{"compound": "NbAuAl", "space_group": "P-6m2", "method": "DFT-r2SCAN", "formation energy [eV per atom]": -0.29}
{"compound": "RaSiO2(OH)2", "space_group": "#14", "method": "DFT-r2SCAN", "formation energy [eV per atom]": -2.37}
{"compound": "Sm3Co11B4", "space_group": "#191", "method": "DFT-r2SCAN", "formation energy [eV per atom]": -0.24}
{"compound": "IrP3O9", "space_group": "Cc", "method": "DFT-r2SCAN", "formation energy [eV per atom]": -1.93}
{"compound": "Ba8Sc", "space_group": "#139", "method": "DFT-r2SCAN", "formation energy [eV per atom]": 0.12}
{"compound": "Rb4RhO4", "space_group": "#87", "method": "DFT-r2SCAN", "formation energy [eV per atom]": -1.27}
{"compound": "K4TcO4", "space_group": "#12", "method": "DFT-r2SCAN", "formation energy [eV per atom]": -1.54}
{"compound": "KSrNpBr6", "space_group": "#163", "method": "r2SCAN+rVV10", "formation energy [eV per atom]": -2.07}
{"compound": "HfTiAu2", "space_group": "#99", "method": "DFT-r2SCAN", "formation energy [eV per atom]": -0.52}
{"compound": "RhCuSn4", "space_group": "#141", "method": "DFT-r2SCAN", "formation energy [eV per atom]": -0.17}
{"compound": "Ni3OF5", "space_group": "#6", "method": "r2SCAN+U", "formation energy [eV per atom]": -1.99}
{"compound": "Sr2TaN3", "space_group": "Cmcm", "method": "DFT-r2SCAN", "formation energy [eV per atom]": -1.31}
{"compound": "Y2RuAl4Ge2", "space_group": "#139", "method": "DFT-r2SCAN", "formation energy [eV per atom]": -0.75}
{"compound": "CaLaAl", "space_group": "#166", "method": "DFT-r2SCAN", "formation energy [eV per atom]": -0.27}
{"compound": "Cs2PtC2", "space_group": "P-3m1", "method": "DFT-r2SCAN", "formation energy [eV per atom]": -0.18}
{"compound": "Ca2BiSb2", "space_group": "#127", "method": "r2SCAN+rVV10", "formation energy [eV per atom]": -0.79}